| crystal | symmetry | theory | result |
|---|---|---|---|
| AlCCrTa | P6_3mc, No. 186 | DFT (r2SCAN) | Drude plasma frequency 1.96 eV; rms band velocity at the Fermi level 2.43 ×10⁵ m/s; λ × ρ0 34.0 ×10⁻¹⁶ Ω m²; ωp,min 1.43 eV; maximum Drude plasma frequency 2.18 eV; resistivity scaling figure of merit ρλ for the best axis 29.0 ×10⁻¹⁶ Ω m² |
| AgBiCaCl6 | P-31c, No. 163 | r²SCAN+rVV10 | energy above the convex hull 22 meV/atom; E_coh 3.37 eV atom⁻¹; calculated density 3.90 g/cm³; formation enthalpy with spin-orbit coupling -1.561 eV atom⁻¹ |